Calculated properties

In7PAs4Sb2 in No. 160, +4.5% (10-10) biaxial strain by GGA-PBEsol => E_strain 32.61 meV per atom, mean biaxial stress (tension positive) 3.750 GPa
Ti2CuAl2 in I4mm, +1% biaxial strain in the (001) plane by PET-MAD-S 1.6 (machine-learned potential) => E_strain 1.451 meV per atom, mean biaxial stress (tension positive) 1.501 GPa
K2LaNb5O15 in P4/mbm, -2.4% biaxial strain in the (001) plane by CHGNet 0.3.0+D3(BJ) (machine-learned potential) => E_strain 15.74 meV per atom, mean biaxial stress (tension positive) -7.634 GPa
Hf3NbO8 in No. 115, -2.25% (001) biaxial strain by GGA-PBEsol => E_strain 21.91 meV per atom, mean biaxial stress (tension positive) -14.72 GPa
BaNiO2 in Cmcm, +1.6% biaxial strain in the (100) plane by GGA-PBEsol (remark: doubtful: two programs disagree under PBEsol) => E_strain 4.111 meV per atom
ordered Cd0.8Zn0.2S0.2Te0.2Se0.6 in No. 5, uniaxial [010] strain of +1.6% by Stillinger-Weber (force field) => E_strain 1.376 meV per atom, tension-positive uniaxial stress 1.026 GPa
Cu3ZnAl2 in Imma, -1.2% biaxial strain in the (001) plane by MACE-MPA-0 (machine-learned potential) => E_strain 2.585 meV per atom, mean biaxial stress (tension positive) -2.717 GPa
BaSrNH in No. 8, +1% (010) biaxial strain by GGA-PBEsol => E_strain 0.811 meV per atom, mean biaxial stress (tension positive) 0.734 GPa
Fe2Pd3Ni3 in No. 47, -1% (001) biaxial strain by DFT-LDA => E_strain 2.207 meV per atom, mean biaxial stress (tension positive) -2.916 GPa
Pb3Sn3S4Se2 in No. 156, uniaxial [11-20] strain of -1% by GGA-PBEsol => E_strain 0.479 meV per atom, tension-positive uniaxial stress -0.600 GPa
ZnGeO3 ilmenite, [0001]–[1-100] shear strain: +1.5% by r²SCAN => E_strain 0.218 meV per atom, τ 0.440 GPa
AlB2-type ZrB2, uniaxial [0001] strain of -2% by SevenNet-l3i5 (machine-learned potential) => E_strain 4.962 meV per atom, tension-positive uniaxial stress -7.768 GPa
Ba3In2As2P2 in No. 8, -1.5% (001) biaxial strain by SOGGA => E_strain 3.488 meV per atom, mean biaxial stress (tension positive) -1.250 GPa
CrNi2Al3 in No. 123, -1% (001) biaxial strain by MACE-MPA-0 (machine-learned potential) (remark: not the ground state) => E_strain 0.584 meV per atom, mean biaxial stress (tension positive) -0.692 GPa
ordered Si0.5Ge0.5 in No. 115, (100) in-plane biaxial strain of +1.5%, no out-of-plane cell relaxation by PET-OMat-S (machine-learned potential) => E_strain 5.366 meV per atom, mean biaxial stress (tension positive) 2.553 GPa
ordered In0.75Ga0.25As0.5Sb0.5 in No. 25, +3% (001) biaxial strain by GAM => E_strain 10.24 meV per atom, mean biaxial stress (tension positive) 1.606 GPa